Simulation summary

According to r2SCAN, against HSE06's band edges, germanium on the phosphorus site in AlZnPS (space group #160) has an acceptor level above the VBM of 1.19 eV and an ionization energy of the deepest defect level, measured from the nearer band edge of 1.19 eV.
According to r2SCAN, against HSE06's band edges, aluminum on the hafnium site in hafnium carbodiimide (space group #60) has an acceptor level above the VBM of 0.94 eV, an ionization energy of the deepest defect level, measured from the nearer band edge of 0.94 eV, a photon energy ħω_max at the maximum of the defect emission band of 2.11 eV and a classical carrier capture barrier ΔE_b of 1.37 eV.
According to r2SCAN, against HSE06's band edges, copper on the magnesium site in CdMgSi2As4 (space group #82) has an acceptor level above the VBM of 0.59 eV and an ionization energy of the deepest defect level, measured from the nearer band edge of 0.59 eV.
According to r2SCAN, against HSE06's band edges, lead on the lanthanum site in Ag5LaF8 (space group #119) has an acceptor level above the VBM of 1.43 eV and an ionization energy of the deepest defect level, measured from the nearer band edge of 1.25 eV.
At the r2SCAN, against HSE06's band edges level, interstitial Li in orthorhombic Y2W3O12 (space group Pbcn) shows an acceptor level above the VBM of 5.80 eV.